formula & symmetry & case & theory & volume [Å³ per atom] \\
\hline
Ti$_5$C$_2$N$_3$ & I4/mmm & -0.5% equibiaxial strain in (110) & DFT-PBEsol & 9.4 \\
HgB2CSn & Pmn21 & - & rev-vdW-DF2 & 16.2 \\